Computed values

| Formula | System | Theory | Remark | ΔEB(O 1s, initial state) with respect to the pristine-film O average [eV] | O 1s BE shift (initial state only, same atom, defective minus pristine) [eV] |
|---|---|---|---|---|---|
| amorphous phase of In-Ga-Zn-O with 10:1:1 cation stoichiometry | O atom (bonded to 4 In; to 3 In without the defect; 3.85 Å from the defect) at interstitial H (charge +1; as a hydroxyl; nearest metals In at 2.5 Å, In at 2.7 Å, Zn at 2.7 Å, In at 2.9 Å and In at 3.1 Å) | r2SCAN | not checked against measurements; a learned potential made the glass; without the cell's charged background, about 0.2 eV higher per unit of positive charge; with the core hole its sign may differ | 0.11 | 0.34 |